Calculated properties

We ran r2SCAN+rVV10//rev-vdW-DF2 on O<sub>2</sub>* dissociation to 2 O* on C<sub>2</sub>H<sub>5</sub>/Ru(10-15) at a coverage of 5.9 C<sub>2</sub>H<sub>5</sub>/nm² (1.35 nm² cell) (remark: not checked against measurements; it may split as it lands; the layer rearranges into a lower form than its reference; the layer has a lower arrangement that the search missed; the search may have missed a lower arrangement of the layer) and found that its reaction energy at infinite separation of the adsorbed species is -3.65 eV.